Formula & Space group & Functional & Result \\
\hline
Ni₂RhZn & No. 139 & DFT (r2SCAN) & saturation magnetic polarisation Js 0.36 T; spin polarization at the Fermi level -15 % \\
K₄Pu₃ZrS₈ & No. 166 & r2SCAN+rVV10 & saturation magnetic polarisation Js 0.45 T; spin polarization at the Fermi level 100 % \\
EuMgPd & No. 62 & DFT (r2SCAN) & saturation magnetic polarisation Js 1.18 T; spin polarization at the Fermi level 42 % \\
CsPbVBr₆ & No. 5 & r2SCAN+U+rVV10 & saturation magnetic polarisation Js 0.066 T \\
Sr₇La & No. 225 & DFT (r2SCAN) & saturation magnetic polarisation Js 0.061 T; spin polarization at the Fermi level -41 % \\
Ti₂VIr & No. 225 & DFT (r2SCAN) & saturation magnetic polarisation Js 0.37 T; spin polarization at the Fermi level -83 % \\
Fe₂Pd₄Pt₃ & No. 12 & DFT (r2SCAN) & saturation magnetic polarisation Js 0.81 T; spin polarization at the Fermi level -65 % \\
MgCrVO₄ & No. 74 & r2SCAN+U & saturation magnetic polarisation Js 0.16 T \\